DFT results

## rock salt niobium monocarbide (Fm3̄m, cubic)
SCAN results
remark: the same as without the splitting, since it is a metal in SCAN
frequency of the highest optical mode at Γ with LO–TO splitting: 520 1/cm

## RuO₂ (ruthenium(IV) oxide) (P4₂/mnm, tetragonal)
vdW-DF2 results
remark: the same as without the splitting, since it is a metal in vdW-DF2
frequency of the highest optical mode at Γ with LO–TO splitting: 640 1/cm

## K₃YF₆ (potassium hexafluoroyttrate) (P2₁/c, monoclinic)
PBEsol, harmonic, on the crystal relaxed again in that results
frequency of the highest optical mode at Γ with LO–TO splitting: 463 1/cm

## scheelite-type barium molybdate (I4₁/a, tetragonal)
r²SCAN+D3 results
frequency of the highest optical mode at Γ with LO–TO splitting: 916 1/cm